Computed values

Calculations on the (11-20) surface of Hg4ZnTe5 (space group R3m) (4.5 Å film) with HSE06 yield an ionization potential of 5.56 eV. With LAK, we obtain for γ-triphosphorus pentanitride(100) (space group Imm2, No. 44) (thickness t = 3.9 Å) an ionization potential of 5.13 eV. Calculations on K2NiF4-type barium orthoplumbate(001) (thickness t = 19.9 Å) with PBE0@PBE yield an ionization potential of 5.47 eV. Calculations on ordered PbS₀.₈Te₀.₂(100) (space group C2/m, No. 12) (thickness t = 12.4 Å) with LDA yield an ionization potential of 4.85 eV. Calculations on zinc blende cadmium telluride(110) (thickness t = 13.9 Å) with revPBE yield an ionization potential of 5.12 eV. Experimentally, it has an ionisation energy of 5.78 eV ((110) face, photothreshold). With MS2, we obtain for zinc blende gallium arsenide(110) (space group F4̄3m, No. 216) (thickness t = 12.2 Å) an ionization potential of 5.13 eV. When the (110) surface of GaAs (F-43m) is measured, the ionisation energy is 5.5 eV (zinc blende, single crystal, (110) face, cleaved in UHV). With r2SCAN, we obtain for ScInO₃(112̄0) (space group R3c, No. 161) (thickness t = 5.4 Å) an ionization potential of 6.73 eV. With PBE, we obtain for the (110) surface of chalcopyrite CuGaSe2 (space group I-42d) (13.8 Å film) an ionization potential of 5.04 eV. With r2SCAN, we obtain for the (100) surface of In3PAsSb (space group Imm2) (4.4 Å film) an ionization potential of 4.95 eV. With PBEsol, we obtain for ordered Hf₀.₅Zr₀.₅O₂(010) (space group Pc, No. 7) (thickness t = 10.5 Å) an ionization potential of 7.24 eV. Calculations on monoclinic sodium hydroxide(010) (thickness t = 15.2 Å) with PBEsol yield an ionization potential of 3.72 eV. Calculations on O'3-sodium nickel oxide(100) (space group C2/m, No. 12) (thickness t = 5.0 Å) with PBEsol (remark: doubtful: the cells may differ in a second way, such as a distortion that only some of them made, so their differences needn't come from the stated change) yield an ionization potential of 6.47 eV.